First-principles data

PBEsol gives the rhodium trifluoride (11-20) surface (space group R-3c, No. 167) (7.3 Å thick layer) a surface energy of 1.23 J/m2.
MEAM (force field) predicts that the fcc cobalt (311) surface (10.4 Å thick layer) has a surface energy of 2.29 J/m2. As measured, Co (Fm-3m) has a mean surface energy of 2.282 J/m² (high temperature, near melting point).
SevenNet-0 (machine-learned potential) gives the ordered In0.5Ga0.5As0.5Sb0.5 (11-20) surface (space group R3m, No. 160) (6.6 Å thick layer) a surface energy of 0.39 J/m2.
MACE-MPA-0 (machine-learned potential) predicts that the NiAsP (010) surface (space group Pca21, No. 29) (16.7 Å thick layer) has a surface energy of 0.62 J/m2.
PBEsol predicts that the BeAlB (110) surface (space group F-43m, No. 216) (5.2 Å thick layer) has a surface energy of 2.01 J/m2.
PET-OMAD-S (machine-learned potential) gives the ordered Ba0.5Ca0.5Si2 (110) surface (space group C2221, No. 20) (6.5 Å thick layer) a surface energy of 0.65 J/m2.
PBEsol predicts that the Pt3Ag2 (001) surface (space group C2/m, No. 12) (9.0 Å thick layer) has a surface energy of 1.48 J/m2.
SevenNet-0 (machine-learned potential) predicts that the ilmenite sodium bismuthate (11-20) surface (space group R-3, No. 148) (8.4 Å thick layer) has a surface energy of 0.79 J/m2.
MACE-MPA-0 (machine-learned potential) predicts that the Fe3Sn (0001) surface (space group P63/mmc, No. 194) (8.5 Å thick layer) has a surface energy of 1.37 J/m2.
PBE gives the (110) surface of AlN (space group F-43m) (7.8 Å film) a surface energy of 2.23 J/m2.
PBEsol gives the NbWGeSi3 (010) surface (space group Amm2, No. 38) (9.2 Å thick layer) a surface energy of 2.26 J/m2.
PBEsol gives the AlBAs2 (11-20) surface (space group R3m, No. 160) (7.4 Å thick layer) a surface energy of 0.65 J/m2.
PBE gives the (10-11) surface of TiO2 (space group P6222) (3.9 Å film) (remark: doubtful: it includes the strain energy of another functional's geometry) a surface energy of 0.50 J/m2. As measured, TiO2 (rutile, P42/mnm) has a mean surface energy of 2.2 J/m² (calorimetry).
MACE-MPA-0 (machine-learned potential) predicts that the KCaCO3F (11-20) surface (space group P-6m2, No. 187) (12.9 Å thick layer) has a surface energy of 0.45 J/m2.
PBE predicts that the CuNi3 (111) surface (space group Pm-3m, No. 221) (6.0 Å thick layer) (remark: doubtful: it includes the strain energy of another functional's geometry) has a surface energy of 1.74 J/m2.
r2SCAN gives the HfTiNbN3 (010) surface (space group Imm2, No. 44) (4.4 Å thick layer) a surface energy of 1.50 J/m2.